{"compound": "Fe6Co(101) surface", "space_group": "I4/mmm, #139", "system": "thickness t = 8.3 Å", "method": "r²SCAN", "work function [eV]": 3.86}
{"compound": "Sc5GeS5", "system": "(100) surface slab, around 11 Å in thickness, indices relative to the ordered structure's axes, outermost Sc exchanged for In", "method": "GGA-PBEsol", "remark": "doubtful", "work function [eV]": 5.28}
{"compound": "TaNb2(010) surface", "space_group": "Cmmm, #65", "system": "thickness t = 6.9 Å", "method": "GGA-PBEsol", "work function [eV]": 4.78}
{"compound": "Co2PtNi3", "space_group": "Amm2", "system": "(010) surface, 5.1 Å film", "method": "HSEsol", "remark": "doubtful: the run may have ended in a false, metastable or unconverged electronic or spin state", "work function [eV]": 4.53}
{"compound": "BaSrIn", "space_group": "F-43m", "system": "(110) surface, 5.8 Å film", "method": "HSE", "work function [eV]": 2.54}
{"compound": "SrLa2Cu6", "system": "(10-10) surface slab, ~13 Å slab cut parallel to {11-20} of the hexagonal parent structure, with Ni occupying the outermost Cu sites", "method": "WC", "work function [eV]": 2.90}
{"compound": "YCuSi(11-20) surface", "space_group": "P63/mmc, #194", "system": "thickness t = 8.2 Å", "method": "r²SCAN", "work function [eV]": 3.66}
{"compound": "TiVGe(001) surface", "space_group": "I4/mmm, #139", "system": "thickness t = 20.8 Å", "method": "DFT-LDA", "work function [eV]": 3.78}
{"compound": "U2SbN2", "space_group": "P-3m1", "system": "(11-20) surface, 3.8 Å film", "method": "r²SCAN", "work function [eV]": 3.71}
{"compound": "TaNbMoMn(110) surface", "space_group": "P4mm, #99", "system": "thickness t = 13.2 Å", "method": "HISS", "remark": "doubtful: the cells may be in different spin or electronic states, so their differences needn't come from the stated change", "work function [eV]": 4.71}
{"compound": "ScCuB(100) surface", "space_group": "Cmcm, #63", "system": "thickness t = 3.4 Å", "method": "r²SCAN", "work function [eV]": 3.40}
{"compound": "HfZr2Zn3(110) surface", "space_group": "P4/mmm, #123", "system": "thickness t = 7.0 Å", "method": "AM05", "work function [eV]": 3.43}